[RPBE//rev-vdW-DF2] CH2C(C)O adsorbed on Ru(0001) (remark: the same calculation in rev-vdW-DF2 missed its lab check): formation energy (gas-phase references: CH4, H2O, H2) = 4.55 eV
[RPBE//rev-vdW-DF2] BN adsorbed on Co/Si-terminated CoSi(100) (remark: the same calculation in rev-vdW-DF2 missed its lab check): formation energy (gas-phase references: BH3, NH3, H2) = 0.05 eV